| crystal | symmetry | system | functional | remark | result |
|---|---|---|---|---|---|
| hydroxylated anatase TiO2 (001) facet with 4.7 singly coordinated OH groups per nm² | - | C atom (in C12H30N3Ti; bonded to 3 H and C; one of 6 alike) of the adsorbed product of the step O-H* + Ti(NEt2)4 → O-Ti(NEt2)3* + HNEt2, adsorbed at an areal density of 0.78/nm² | PBEsol ΔSCF on r2SCAN+rVV10 geometries | not checked against measurements; the real surface's full reconstruction is left out; the product may have lower forms | core-level C 1s binding-energy shift (relative to C bonded to 3 H and C in gaseous Ti(NEt2)4) -0.21 eV |
| HCO* on CO-precovered Mo(110), 10.7 CO nm⁻² | - | slab cell with a surface area of 1.12 nm² | RPBE//rev-vdW-DF2 | the same calculation in rev-vdW-DF2 missed its lab check on clean surfaces | formation energy referenced to gas-phase CH4, H2O and H2 2.62 eV; ΔE_ads relative to the clean surface (positive = weaker adsorption) 1.67 eV |
| magnesia (MgO) | - | B_Mg, charge +1, C3v symmetry, local vibrational mode: the 3rd highest of 3 | r2SCAN | - | proportion of the vibrational mode's kinetic energy localised on the boron of the defect 0.55; kinetic energy distribution (KED) fraction for the most strongly contributing of 3 O atoms located 1.41 Å from the defect B 0.09; fractional contribution to the mode's kinetic energy from the 2nd largest contributor of 3 oxygen atoms 1.41 Å from the defect's boron 0.08; mode kinetic energy fraction on O at 1.41 Å from the defect B atom (3rd highest value among 3 such neighbors) 0.08; angular deviation from ⟨111⟩ of the motion of the boron atom in the defect 0 degrees |
| β-silicon nitride | - | Rh_Si, charge -1, spin 1, about C1 symmetry, nucleus: N with 2 Si at 1.67 to 1.68 Å and 1 Rh at 1.91 Å, 1.91 Å from the atom with the most spin | PBEsol on HSE06 geometries | - | ¹⁴N Fermi contact hyperfine constant 6.07 MHz; ¹⁴N anisotropic hyperfine constant b (A∥ = a + 2b) -2.58 MHz; C_Q(¹⁴N) -1.47 MHz; atomic spin population (Voronoi partitioning) 0.211 electrons |
| vitreous GeSe2 | - | reaction Se-Se + H2S → Se-SH + H-Se of one molecule with one Se-Se bond, at one 2.34 Å bond picked for a low transition state and for a low product, with the attacked Se bonded to 1 Se and 1 Ge, and the leaving Se to 1 Se and 1 Ge at an angle of 101° to the bond | r2SCAN+rVV10 | barely checked against measurements; a learned potential made the glass; other bonds change too; probably about 0.2 eV too low, to judge by coupled cluster on molecules; a higher saddle may lie on the way; counted from a lower form of the glass | transition-state energy relative to the gas-phase molecule and pristine glass 0.72 eV |
| ruthenium metal (Ru) | P6_3/mmc, No. 194 | atomic iodine adsorbed on the (0001) surface, hcp-hollow I midway across the terrace with 3 bonds to terrace Ru, line density 1 I per 8.1 Å of step, close-packed B step (triangular riser), non-reconstructed (01-19) vicinal face, A-B step alternation, 10.5 Å mean terrace width | r2SCAN+rVV10 on rescaled PBEsol geometries | not checked against measurements | energy relative to the most stable terrace site 0.06 eV |
| A-type lanthanum(III) oxide | - | (V_La–Al_La) defect complex, charge -3, atom: Al with 4 O at 1.78 to 1.83 Å, part of the defect | r2SCAN ΔSCF | such values missed their lab check, which had only other elements | Al 2p core-level binding energy shift relative to substitutional Al on the La site in charge state 0 -0.46 eV; initial-state component of the Al 2p XPS chemical shift, referenced to aluminum substituting for lanthanum in the 0 charge state -0.46 eV; Al 2p XPS shift due to final-state effects (referenced to aluminum substituting for lanthanum in the 0 charge state) 0.00 eV |
| C substituting for O near the a-HfO2/a-In3GaZn2O8 interface | - | z = 6.4 Å into amorphous In3GaZn2O8, with z = 0 at interface 2 | r2SCAN | one site in one model; one charge is only metastable; includes a wider rearrangement of the stack; the same calculation in HSE06 missed its lab check | (+6/+5) charge transition level above the VBM of amorphous In3GaZn2O8 2.98 eV |
| CHC(C)O* on Al/Ru-terminated RuAl(110) | - | - | rev-vdW-DF2 | this method missed its lab check | formation energy referenced to gas-phase CH4, H2O and H2 4.29 eV |
| rutile SnO2(110) fluorinated to a coverage of 9.3 F atoms/nm² | - | ligand transfer F* + AlCl2(CH3) → Cl* + AlFCl(CH3), which hands Cl to a top Sn atom (originally bonded to 5 O and 1 F), 1.29 nm² slab cell | transition-state theory on HSE06-D3(BJ)//r2SCAN+rVV10 | r2SCAN+rVV10 missed its lab check on barriers; a lower path may exist; sensitive to the slab's thickness; the products lie above the transition state | log10(k/s⁻¹) from the adsorbed state at 150 °C 8.7; log10(k/s⁻¹) from the adsorbed state at 250 °C 9.4; log10(k/s⁻¹) from the adsorbed state at 350 °C 9.8 |
| clean (111) surface of copper | - | band of the antisymmetric N-C stretch of CH3 bonded to N (mixed with the rock of CH3 bonded to N; the higher in wavenumber of 2 such; one mode per cell) at the reacting site after the step SiMe3(NMe2) → SiMe3* + NMe2*, 0.9 nm² per periodic cell | rev-vdW-DF2 | such values missed their lab check in r2SCAN+rVV10; the product may have lower forms | harmonic frequency ω 1107 1/cm |
| Al(CH3CH(CH2)CH3)3 adsorbed on Al/Sc-terminated Al3Sc(111) precovered with 2.5 (Cp) per nm² | - | slab cell with a surface area of 2.03 nm² | r2SCAN+rVV10//rev-vdW-DF2 | the same calculation in rev-vdW-DF2 missed its lab check on clean surfaces | energy of adsorption (negative = exothermic) -1.11 eV |